First-principles data

crystal; symmetry; method; ε″ (interband, 3 eV); ε″ (interband, 5 eV)
tetragonal Ag2AuGeSe4; I-4, No. 82; r²SCAN+rVV10; 4.8; 6.6